Calculated properties

Task: estimate the HSE06 + spin-orbit coupling result for the junction between In$_{0.75}$Al$_{0.1875}$Ga$_{0.0625}$As$_{0.75}$Sb$_{0.25}$ and GaSb, (001) orientation, at the in-plane lattice constant of GaSb.
Answer: barrier height for electrons going from In$_{0.75}$Al$_{0.1875}$Ga$_{0.0625}$As$_{0.75}$Sb$_{0.25}$ to GaSb 0.604 eV, barrier height for holes going from In$_{0.75}$Al$_{0.1875}$Ga$_{0.0625}$As$_{0.75}$Sb$_{0.25}$ to GaSb -0.446 eV, theoretical band gap of In$_{0.75}$Al$_{0.1875}$Ga$_{0.0625}$As$_{0.75}$Sb$_{0.25}$ 0.431 eV and theoretical band gap of GaSb 0.589 eV